First-principles data

We ran r²SCAN on Ti6IrN [P-1] and found that its ρλ along the worst axis is 38.0 ×10⁻¹⁶ Ω m².
When Sr2Ag5Ga2 [P4/mmm] is calculated with r²SCAN, the n(Ag 4d) per atom summed over filled states is 9.8, the occupied Ag 4d band center relative to the Fermi level is -5.13 eV, the n(Ga 4s) per atom summed over filled states is 1.4, the occupied Ga 4s band center relative to the Fermi level is -6.57 eV, the n(Ga 4p) per atom summed over filled states is 2.9 and the occupied Ga 4p band center relative to the Fermi level is -2.48 eV.
When NiCo3O8 [Cmc21] is calculated with r2SCAN+U, the E_f is -0.8 eV per atom.
We ran r2SCAN+rVV10 on Sr3In2O5Br2 [I4/mmm] and found that its mean Sr Bader volume is 17.8 Å³, its mean In Bader volume is 11.6 Å³, its mean O Bader volume is 14.8 Å³ and its mean Br Bader volume is 33.6 Å³.
We ran r²SCAN on Ni3Si [P63/mmc] and found that its minimum Ni–Si interatomic distance is 2.43 angstrom.
When ScIr2 [P63/mmc] is calculated with r²SCAN, the shear modulus G is 84.5 GPa, the E-modulus is 227 GPa, the negative ratio of transverse to axial strain is 0.34, the D_calc is 14.4 g/cm3, the bulk modulus B is 239 GPa and the universal anisotropy is 1.7.
We ran r²SCAN on Hf2Ir3Zn2 [C2/m] and found that its V/N is 16 Å³/atom.
We ran r2SCAN+rVV10 on RbBaSb [P63/mmc] and found that its calculated minimum vertical gap between the valence and conduction bands is 1.02 eV and its calculated band gap with SOC is 0.67 eV.
When CrSeCl [P3m1] is calculated with r2SCAN+rVV10, the n(Cr 3d) per atom summed over filled states is 4.7, the centre of gravity of the occupied Cr 3d states with respect to the top of the valence band is -1.64 eV, the n(Se 4p) per atom summed over filled states is 4.5, the centre of gravity of the occupied Se 4p states with respect to the top of the valence band is -1.90 eV, the n(Cl 3p) per atom summed over filled states is 5.4 and the centre of gravity of the occupied Cl 3p states with respect to the top of the valence band is -3.95 eV.
We ran r²SCAN on V2Pt9Zn [P4/mmm] and found that its V/N is 15 Å³/atom.
We ran r2SCAN+rVV10 shifted to the HSE06 gap on Te3Br [P-1] and found that its static refractive index n(0) is 3.62, its optical permittivity ε_opt is 13.1, its index of refraction n for 589 nm light is 4.93, its Δn(λ → ∞) is 0.767, its birefringence at 589 nm is 1.667 and its photon energy hν at the 1 per micron onset of direct absorption is 1.47 eV.
Experiment gives RbGaGeS4 (orthorhombic) a density of 3.24 g/cm³ (calculated from X-ray cell). When RbGaGeS4 [P21] is calculated with r2SCAN+rVV10, the energy above the ground-state hull is 0.0 meV/atom, the cohesive energy of the solid is 3.82 eV per atom and the D_calc is 3.14 g/cm3.
We ran r2SCAN+rVV10 on In(TeO3)F [P21/c] and found that its n(In 5s) per atom summed over filled states is 0.5, its centre of gravity of the occupied In 5s states with respect to the top of the valence band is -5.24 eV, its n(In 5p) per atom summed over filled states is 0.7, its centre of gravity of the occupied In 5p states with respect to the top of the valence band is -3.64 eV, its n(Te 5s) per atom summed over filled states is 1.4 and its centre of gravity of the occupied Te 5s states with respect to the top of the valence band is -7.94 eV.
We ran r²SCAN on Zr3Co2Ga4 [P-6] and found that its E_f is -0.6 eV per atom.
We ran r²SCAN on CrFeCo2 [P4/mmm] and found that its saturation magnetization is 0.47 T and its spin polarisation P(EF) is -91 %.
When BaPd2GeSe4 [I-42m] is calculated with r2SCAN+rVV10, the wavelength at the reflectance minimum is 450 nm and the R at the reflectance dip is 22 %.